Simulation summary

The reaction Cl* + H* → HCl(g) (recombinative desorption) at the two atoms of one dimer (Ga-Cl and P-H) on GaP(001) in its 2×4 mixed-dimer structure, otherwise bare (2.36 nm² cell) was studied in rev-vdW-DF2//r²SCAN+rVV10 (remark: r2SCAN+rVV10 missed its lab check on barriers; no saddle was found), where its barrier height ΔE‡ equals 1.52 eV.